formula & space group & system & functional & remark & E$_{vac}$ − E$_{CBM}$ [eV] & experimental value \\
\hline
1T-tin diselenide & P$\bar{3}$m1 & ultrathin sheet, 4 layers & DFT (PBE) & - & 5.06 & SnSe2 (P-3m1): electron affinity 5.18 eV (n-type) \\
monoclinic lanthanum tantalate & P2$_{1}$/c & (001) surface, 3.8 Å film & DFT (PBEsol) & - & 1.69 & - \\
scheelite-type PbWO4 & I41/a & (001) surface, 9.0 Å film & r2SCAN meta-GGA & - & 3.76 & - \\
silicon disulfide & Pa$\bar{3}$ & (001) surface, 8.5 Å film & PW91 & doubtful: the cells may differ in a second way, such as a distortion that only some of them made, so their differences needn't come from the stated change & 3.80 & - \\